Formula; System; Functional; Remark; C_Q(¹⁷O) [MHz]
amorphous In-Ga-Zn-O (In:Ga:Zn = 2:3:1); "O atom (bonded to 3 Ga; 2.59 Å from the defect) at an O vacancy holding one H (charge +1; as H on metal; the missing O was bonded to 2 In and 2 Ga; nearest metals In at 2.1 Å, Ga at 2.2 Å, Ga at 2.4 Å, In at 2.5 Å and Zn at 2.9 Å)"; HSE06 on r2SCAN geometries; "such values missed their lab check; a learned potential made the glass"; 5.55